Computed values

Crystal  Symmetry  Theory  Electronic DOS in a window of about ±0.2 eV centered on the Fermi energy [states/eV per atom]
TiTaZrAl5  #123  AM05  0.391